At the r²SCAN+rVV10 level, the (010) surface of HfZrCoSi2 (C2/m) (7.7 Å film) shows a surface energy of 2.86 J m-2. According to LDA, Fe substituting for Ti in TiSn3SSe7 (P3m1) (1 in 4) (remark: doubtful: the moment doesn't fit the electron count, so bands are partly filled on this k-mesh) has a total magnetic moment per cell of 3.332 Bohr magnetons and a largest on-site spin moment of 2.608 Bohr magnetons. According to r2SCAN, In$_{3}$Au$_{3}$PdSn$_{2}$ (P3m1) has a lattice constant a of 4.560 Å and a c-axis lattice parameter of 11.69 Å. At the HSE06 level, Ni$_{2}$HfGe$_{2}$ (P4/nmm) (remark: doubtful: it includes the strain energy of another functional's geometry) shows a ΔE$_{f}$ of -0.53 eV per atom. According to r2SCAN, ordered PbSe$_{0.8}$Te$_{0.2}$ (I4/mmm) has a lattice constant a of 4.428 Å and a c-axis lattice parameter of 31.23 Å. According to r2SCAN, Hf$_{2}$Ge (I4/mcm) has an average volume per atom of 19.2 Å³ per atom. According to r2SCAN, ordered Cd$_{0.75}$Hg$_{0.25}$Te(11$\bar{2}$0) (P3m1) (11.5 Å thick layer) has a surface energy of 0.21 J m-2. According to LDA, 2H-aluminum monophosphide(11$\bar{2}$0) (15.4 Å thick layer) has an electron affinity (EA) of 4.03 eV.